Computed values

At the LDA level, Ga3AlMg2O8 in R-3m shows a mean atomic volume of 10.1 Å³/atom.
According to rVV10, GaAlAg12In2 in I4/mmm has a formation energy of -0.01 eV per atom.
According to HSE06+D3, Zr2SOH2Br2 in Pm has a theoretical energy gap of 3.30 eV.
At the r²SCAN level, Zn5CuNi2 in I4/mmm shows an electronic DOS in a window of about ±0.4 eV centered on the Fermi energy of 0.381 states/eV per atom.
At the r²SCAN+rVV10 level, Ta substituting for Mg (TaMg) in antifluorite Mg2Ge in Fm-3m (substituted fraction x = 1/32) (remark: doubtful: the moment doesn't fit the electron count, so bands are partly filled on this k-mesh) shows a theoretical widest gap in the density of states around EF of 0.218 eV and a theoretical HOMO-LUMO energy gap ΔEHL of 0.000 eV. In experiments on undoped Mg2Ge (antifluorite, Fm-3m), the band gap is 0.54 eV (298 K, indirect).
According to HSE06, Bi substituting for Sb (BiSb) in InBaSb in Pnma (substituted fraction x = 1/8) has a theoretical HOMO-LUMO energy gap ΔEHL of 0.000 eV.
At the optB88-vdW level, Pt substituting for B (PtB) in cubic BP (substituted fraction x = 1/27) (remark: doubtful) shows a theoretical widest gap in the density of states around EF of 0.316 eV. Experiment gives undoped BP (zinc blende, F-43m) a band gap of 2.0 eV.
At the MACE-MPA-0 (machine-learned potential) level, Si substituting for C (SiC) in ZnHf2C in P63/mmc (substituted fraction x = 1/8) shows a substitution energy of 2.92 eV.